First-principles data

Boltzmann equation in r2SCAN+rVV10, with Ag's mass set to 197 gives AgCuBeSnTe4 in I-4 (temperature: 300, mass of: Ag, mass: 197.0) a share of the lattice thermal conductivity that is tunnelling between modes at 300 K by the Boltzmann equation in r2SCAN, with one element's mass changed of 1.65 %, a share of the heat-carrying phonons' scattering that is by four-phonon collisions at 300 K by the Boltzmann equation in r2SCAN, with one element's mass changed of 16.8 %, a free path beyond which half of the heat is carried at 300 K by the Boltzmann equation in r2SCAN, with one element's mass changed of 201.6 nm, a lattice thermal conductivity along a at 300 K by the Boltzmann equation in r2SCAN, with one element's mass changed of 3.41 W/(m K), a lattice thermal conductivity along b at 300 K by the Boltzmann equation in r2SCAN, with one element's mass changed of 3.41 W/(m K) and a lattice thermal conductivity along c at 300 K by the Boltzmann equation in r2SCAN, with one element's mass changed of 2.86 W/(m K).

Boltzmann equation in r2SCAN+rVV10, with As's mass set to 31 gives Ba4PdAs2 in I-42d (temperature: 300, mass of: As, mass: 31.0) a share of the lattice thermal conductivity that is tunnelling between modes at 300 K by the Boltzmann equation in r2SCAN, with one element's mass changed of 11.10 %, a share of the heat-carrying phonons' scattering that is by four-phonon collisions at 300 K by the Boltzmann equation in r2SCAN, with one element's mass changed of 9.1 %, a free path beyond which half of the heat is carried at 300 K by the Boltzmann equation in r2SCAN, with one element's mass changed of 28.3 nm, a lattice thermal conductivity along a at 300 K by the Boltzmann equation in r2SCAN, with one element's mass changed of 1.16 W/(m K), a lattice thermal conductivity along b at 300 K by the Boltzmann equation in r2SCAN, with one element's mass changed of 1.16 W/(m K) and a lattice thermal conductivity along c at 300 K by the Boltzmann equation in r2SCAN, with one element's mass changed of 1.37 W/(m K).

Boltzmann equation in r2SCAN+rVV10, with Pt's mass set to 96 gives trigonal Pt2Se3S in P-3m1, #164 (temperature: 300, mass of: Pt, mass: 96.0) a share of the lattice thermal conductivity that is tunnelling between modes at 300 K by the Boltzmann equation in r2SCAN, with one element's mass changed of 0.39 %, a share of the heat-carrying phonons' scattering that is by four-phonon collisions at 300 K by the Boltzmann equation in r2SCAN, with one element's mass changed of 4.0 %, a free path beyond which half of the heat is carried at 300 K by the Boltzmann equation in r2SCAN, with one element's mass changed of 91.6 nm, a lattice thermal conductivity along a at 300 K by the Boltzmann equation in r2SCAN, with one element's mass changed of 61.10 W/(m K), a lattice thermal conductivity along b at 300 K by the Boltzmann equation in r2SCAN, with one element's mass changed of 61.10 W/(m K) and a lattice thermal conductivity along c at 300 K by the Boltzmann equation in r2SCAN, with one element's mass changed of 1.14 W/(m K).

Boltzmann equation in r2SCAN+rVV10, with Ga's mass set to 114.8 gives hexagonal InGaSe2 in P-6m2, #187 (temperature: 300, mass of: Ga, mass: 114.8) a share of the lattice thermal conductivity that is tunnelling between modes at 300 K by the Boltzmann equation in r2SCAN, with one element's mass changed of 0.36 %, a share of the heat-carrying phonons' scattering that is by four-phonon collisions at 300 K by the Boltzmann equation in r2SCAN, with one element's mass changed of 12.3 %, a free path beyond which half of the heat is carried at 300 K by the Boltzmann equation in r2SCAN, with one element's mass changed of 85.6 nm, a lattice thermal conductivity along a at 300 K by the Boltzmann equation in r2SCAN, with one element's mass changed of 12.99 W/(m K), a lattice thermal conductivity along b at 300 K by the Boltzmann equation in r2SCAN, with one element's mass changed of 12.99 W/(m K) and a lattice thermal conductivity along c at 300 K by the Boltzmann equation in r2SCAN, with one element's mass changed of 0.94 W/(m K).

Boltzmann equation in r2SCAN, with B's mass set to 24 gives orthorhombic YWB4 in Pbam, #55 (temperature: 300, mass of: B, mass: 24.0) a share of the lattice thermal conductivity that is tunnelling between modes at 300 K by the Boltzmann equation in r2SCAN, with one element's mass changed of 0.88 %, a share of the heat-carrying phonons' scattering that is by four-phonon collisions at 300 K by the Boltzmann equation in r2SCAN, with one element's mass changed of 1.1 %, a free path beyond which half of the heat is carried at 300 K by the Boltzmann equation in r2SCAN, with one element's mass changed of 159.8 nm, a lattice thermal conductivity along a at 300 K by the Boltzmann equation in r2SCAN, with one element's mass changed of 24.47 W/(m K), a lattice thermal conductivity along b at 300 K by the Boltzmann equation in r2SCAN, with one element's mass changed of 21.56 W/(m K) and a lattice thermal conductivity along c at 300 K by the Boltzmann equation in r2SCAN, with one element's mass changed of 30.52 W/(m K).

Boltzmann equation in r2SCAN, with Ir's mass set to 103 gives ThIrSb in F-43m (temperature: 300, mass of: Ir, mass: 103.0) a share of the lattice thermal conductivity that is tunnelling between modes at 300 K by the Boltzmann equation in r2SCAN, with one element's mass changed of 7.33 %, a share of the heat-carrying phonons' scattering that is by four-phonon collisions at 300 K by the Boltzmann equation in r2SCAN, with one element's mass changed of 13.6 %, a free path beyond which half of the heat is carried at 300 K by the Boltzmann equation in r2SCAN, with one element's mass changed of 8.4 nm, a lattice thermal conductivity along a at 300 K by the Boltzmann equation in r2SCAN, with one element's mass changed of 1.74 W/(m K), a lattice thermal conductivity along b at 300 K by the Boltzmann equation in r2SCAN, with one element's mass changed of 1.74 W/(m K) and a lattice thermal conductivity along c at 300 K by the Boltzmann equation in r2SCAN, with one element's mass changed of 1.74 W/(m K).

Boltzmann equation in r2SCAN, with Te's mass set to 137.4 gives cubic IrPTe in P2_13, #198 (temperature: 300, mass of: Te, mass: 137.4) a share of the lattice thermal conductivity that is tunnelling between modes at 300 K by the Boltzmann equation in r2SCAN, with one element's mass changed of 0.18 %, a share of the heat-carrying phonons' scattering that is by four-phonon collisions at 300 K by the Boltzmann equation in r2SCAN, with one element's mass changed of 4.8 %, a free path beyond which half of the heat is carried at 300 K by the Boltzmann equation in r2SCAN, with one element's mass changed of 170.4 nm, a lattice thermal conductivity along a at 300 K by the Boltzmann equation in r2SCAN, with one element's mass changed of 37.10 W/(m K), a lattice thermal conductivity along b at 300 K by the Boltzmann equation in r2SCAN, with one element's mass changed of 37.10 W/(m K) and a lattice thermal conductivity along c at 300 K by the Boltzmann equation in r2SCAN, with one element's mass changed of 37.10 W/(m K).

Boltzmann equation in r2SCAN+rVV10, with In's mass set to 300 gives rhombohedral Au3InO6 in R-3m, #166 (temperature: 300, mass of: In, mass: 300.0) a share of the lattice thermal conductivity that is tunnelling between modes at 300 K by the Boltzmann equation in r2SCAN, with one element's mass changed of 0.87 %, a share of the heat-carrying phonons' scattering that is by four-phonon collisions at 300 K by the Boltzmann equation in r2SCAN, with one element's mass changed of 5.2 %, a free path beyond which half of the heat is carried at 300 K by the Boltzmann equation in r2SCAN, with one element's mass changed of 77.9 nm, a lattice thermal conductivity along a at 300 K by the Boltzmann equation in r2SCAN, with one element's mass changed of 26.33 W/(m K), a lattice thermal conductivity along b at 300 K by the Boltzmann equation in r2SCAN, with one element's mass changed of 26.33 W/(m K) and a lattice thermal conductivity along c at 300 K by the Boltzmann equation in r2SCAN, with one element's mass changed of 1.56 W/(m K).